Computed values

* ordered Ge₂.₅Sn₀.₅N₄ (#82): PBEsol (remark: doubtful) hole eff. mass (directional harmonic avg.) 1.571 m_0
* Cs₂TiF₆ (#164): PBE0 computed minimum direct band gap 7.951 eV
* V₂STe₂ (#156), biaxially strained by -1.2% in the (0001) plane: PBE ⟨σ_∥⟩ (tension positive) -2.658 GPa
* CdZn₂O₃ (#44), biaxially strained by -0.75% in the (001) plane: PET-MAD-S 1.6 (machine-learned potential) (remark: without LO-TO splitting) highest Γ-point phonon frequency 545 cm-1
* ordered Cd₀.₅Hg₀.₅S₀.₅Te₀.₅ (#160): PBE (remark: doubtful: it includes the strain energy of another functional's geometry) formation energy -0.30 eV/atom
* ordered GaP₀.₅As₀.₅ (#160): SevenNet-0 (machine-learned potential) incompressibility 66 GPa
* Ga₂AsBi (#115), -2.25% (110) biaxial strain, out-of-plane dimension fixed: PBE ⟨d_NN⟩ 2.564 angstrom, distance from bismuth to the closest atom in its first coordination shell 2.693 angstrom, longest center-to-vertex distance in the Bi coordination polyhedron 2.693 angstrom
* Bi2Se3, sheet, +3% biaxial strain in its plane: PET-MAD-S 1.6 (machine-learned potential) lowest optical-branch frequency at the BZ center (negative for an imaginary mode) 32.85 cm-1
* ordered Ge₀.₅Si₀.₅O₂ (#82), biaxially strained by -1% in the (001) plane: CHGNet 0.3.0 (machine-learned potential) volume per atom 15.7 A^3/atom
* TaWMo₂Te₈ (#156): rev-vdW-DF2 electronic density of states near the Fermi level (within about 0.4 eV) 0.272 states/eV per atom
* In3GaN4 (R3m): PBE ρ 6.495 g/cc, ⟨d_NN⟩ 2.099 angstrom, lattice parameter a 3.485 angstrom, lattice parameter c 34.28 angstrom, average distance from the N site to its 4 nearest neighbors 2.138 angstrom
* GaAlN2 (P3m1), +0.5% biaxial strain in the (0001) plane: PBEsol (remark: without LO-TO splitting) highest Γ-point phonon frequency 696 cm-1
* Sc2GeSiO7 (Cm): SevenNet-0+D3(BJ) (machine-learned potential) volume per atom 12.1 A^3/atom
* SrHfTa₂O₈ (#8), biaxially strained by +1.5% in the (001) plane: HSE06@PBE computed bandgap energy 5.05 eV
* KHgSb (#194): PBEsol0 (remark: doubtful: the step to a band edge, which was taken from another method's bands, may not hold here) computed minimum direct band gap 0.730 eV
* HfTa2ZrSi4 (Pmm2), +2% biaxial strain in the (001) plane: SCAN electronic density of states near the Fermi level (within about 0.2 eV) 0.386 states/eV per atom
* ordered SrHf₀.₅Ti₀.₅O₃ (#38), biaxially strained by -1.5% in the (001) plane: PET-OMat-S+D3(BJ) (machine-learned potential) volume per atom 12.9 A^3/atom
* TiV₄Si₃ (#140), biaxially strained by +1.2% in the (001) plane: LDA (remark: doubtful: the average over energy may be far from the value at the Fermi level itself, and can even change the other way) electronic density of states near the Fermi level (within about 0.4 eV) 0.787 states/eV per atom
* Ni₃Sn₂Sb₂ (#12), biaxially strained by -1% in the (001) plane: PBE lattice parameter a 12.22 angstrom, unit-cell parameter b 4.054 angstrom, lattice parameter c 5.355 angstrom, ρ 8.426 g/cc, ⟨d_NN⟩ 2.582 angstrom, distance from tin to the closest atom in its first coordination shell 2.639 angstrom
* Ca₂TiSnO₆ (#87): rigid-ion Morse (force field) lowest optical-branch frequency at the BZ center (negative for an imaginary mode) -124.4 cm-1
* K₂AuBi (#216): PBE lowest optical-branch frequency at the BZ center (negative for an imaginary mode) -31.21 cm-1
* ordered Sn₀.₅Ge₀.₅S₂ (#65): MACE-MPA-0 (machine-learned potential) volume per atom 22.2 A^3/atom
* Fe₃Co₂Pt (#65): revPBE (remark: doubtful: it includes the strain energy of another functional's geometry) formation energy -0.09 eV/atom
* Ga₅AlN₆ (#146), +1% [0001] uniaxial strain: PBEsol+D3(BJ) electron band mass 0.19 m_0